Formula; System; Theory; Remark; Result
clean W(110); "reaction Mo(C6H6)2 → C12H11Mo* + H* (by C-H scission) at a full inhibitor layer of aniline (bound by aniline → C6H6N* + ½ H2; 2.7 per nm²), less one molecule per cell,, 1.48 nm² cell"; r2SCAN+rVV10; "a spectator ligand has slipped on or left its metal; an unconfirmed saddle; other bonds change too"; "Bader charge of the reacting W atom at the transition state 0.34 e; Bader charge of the reacting C atom at the transition state -0.54 e; Bader charge of the reacting H atom at the transition state -0.19 e"
TiN(100) (clean surface); "H2 adsorbed on a full inhibitor layer of butyltrihydroxysilane (bound by Si(nBu)(OH)3 → SiC4H11O3* + ½ H2; 5.6 per nm²), 1.78 nm² cell"; transition-state theory on r2SCAN+rVV10; this method missed its lab check on layers' densities and losses; "log10 of the prefactor of molecular desorption in s⁻¹ (250 °C) 11.5; log10 of the rate constant of molecular desorption in s⁻¹ (150 °C) 12.2; log10 of the rate constant of molecular desorption in s⁻¹ (250 °C) 12.1; log10 of the rate constant of molecular desorption in s⁻¹ (350 °C) 12.0; log10 of the rate constant of molecular desorption in s⁻¹ (450 °C) 11.9"
bare Cu(111); "reaction HfCl4 → HfCl3* + Cl* at a full inhibitor layer of isopropanol (bound by iPrOH → C3H7O* + ½ H2; 3.4 per nm²), less one molecule per cell,, 1.48 nm² cell"; rev-vdW-DF2//r2SCAN+rVV10; "not checked against measurements; a lower path may exist"; "transition-state energy (relative to the separated reactants) -0.34 eV; activation barrier (from the adsorbed state) 0.30 eV; shift of the transition-state energy by the inhibitor (inhibited less uninhibited surface, each at its best site) 0.30 eV"
OH-terminated amorphous HfO2 (6.7 OH nm⁻²); "reaction O-H* + HfCl4 → O-HfCl3* + HCl at a full inhibitor layer of pinacolborane (bound by HBpin + H* → BC6H12O2* + H2; 3.3 per nm²), less one molecule per cell,, 1.19 nm² cell, gas at 10 Pa"; transition-state theory on rev-vdW-DF2//r2SCAN+rVV10; "not checked against measurements; from a constrained structure, not a true saddle; one patch of a glass that a learned potential made; the rate leaves out the wait in a deeper state, so may be far too fast; the top may be a constrained point on the way into the layer; with estimated vibrations"; "Arrhenius activation energy of the reaction from the adsorbed state (250 °C) 0.24 eV; log10 of the rate constant of the reaction from the adsorbed state in s⁻¹ (250 °C) 10.1; log10 of the reverse rate constant in s⁻¹ (250 °C) 8.3; log10 of the reaction probability per collision (250 °C) -2.4"
dried amorphous SiO2 with 1.4 × 10¹⁴ free OH/cm² and strained, exposed surface Si; "reaction C6H6N* + H2 → aniline + H* at a full inhibitor layer of aniline (bound by aniline → C6H6N* + H*; 1.4 per nm²), 1.45 nm² cell"; rev-vdW-DF2//r2SCAN+rVV10; "r2SCAN+rVV10 missed its lab check on layers' densities and losses; one patch of a glass that a learned potential made; the slab has a lower form"; "reaction energy (from the separated reactants to the adsorbed products) 0.55 eV; reaction energy (from the separated reactants to the separated products) 1.06 eV; reaction energy (from the separated reactants to the separated products, with the surface annealed) 0.87 eV; desorption energy of the gaseous product 0.51 eV"
clean Ru(0001); "reaction C2H3O2* → C2H3O* + O* at a full inhibitor layer of acetic acid (bound by AcOH → C2H3O2* + ½ H2; 7.6 per nm²), 1.57 nm² cell"; transition-state theory on r2SCAN+rVV10; "this method missed its lab check on layers' densities and losses; faster ways of decomposing weren't searched; other bonds change too; the product can fall back, so it assumes a further step that takes 1 s; the products may lie far above their lowest places; with estimated vibrations"; "log10 of the net rate per site in s⁻¹, ignoring competing reactions (150 °C) -23.6; log10 of the net rate per site in s⁻¹, ignoring competing reactions (250 °C) -19.1; log10 of the net rate per site in s⁻¹, ignoring competing reactions (350 °C) -16.1; log10 of the net rate per site in s⁻¹, ignoring competing reactions (450 °C) -13.9"